DFT results

## SrCaSn(001) on a hexagonal CdSe(0001)A substrate
r2SCAN+rVV10 results
work of separation: 1.12 J/m²
shortest distance across: 2.76 Å
interface dipole: -1.11 eV

## Fm-3m Cs2PbCl6(110) on Pn-3m Cu2O(110)
r2SCAN+rVV10 with HSE06 band edges results
valence offset (film less substrate): -1.56 eV
conduction offset (film less substrate): -1.09 eV

## Pm-3m ZrRh3(110) on F-43m InAs(110), fit 2
r2SCAN+rVV10 results
shortest distance across: 2.36 Å
interface dipole: -0.0647 eV

## WN(0001) on a Ge2Sb2Te5(0001) substrate
r2SCAN+rVV10 results
remark: this method failed a lab check: work of separation
work of separation: 2.17 J/m²

## Cr5B3(112) on a Bi2GeTe4(0001) substrate
r2SCAN+rVV10 results
remark: this method failed a lab check: work of separation
work of separation: 2.49 J/m²

## V3Si(111) on a hexagonal Co(0001) substrate
r2SCAN+rVV10 results
work of separation: 4.41 J/m²
shortest distance across: 2.34 Å
contact potential: -0.989 eV

## vertical BN/Sb2Te3 heterostructure of monolayers
r2SCAN+rVV10 results
binding energy: 14.4 meV/Å²
spacing: 3.61 Å
interface dipole: -0.125 eV

## GaSb/Hg0.25Cd0.75Se on GaSb(110)
HSE06 + spin-orbit coupling results
remark: this method failed a lab check: barrier for electrons
electron barrier from the first layer into the second: -0.928 eV

## InB3O6 in Ibam
DFT-r2SCAN results
net moment: 0.00 μB per atom

## P6/mmm ThIr5(10-10) on Im-3m W(110)
r2SCAN+rVV10 results
work of separation: 5.44 J/m²
shortest distance across: 2.54 Å
contact potential: 0.689 eV

## AlInN2(100) [wurtzite (11-20)]/LiF(100) stack
r2SCAN+rVV10 with HSE06 band edges results
valence offset (film less substrate): 5.08 eV
conduction offset (film less substrate): -4.25 eV

## Mo2C(010) on a BaSiO3(001) substrate
r2SCAN+rVV10 results
shortest distance across: 2.16 Å
interface dipole: 2.63 eV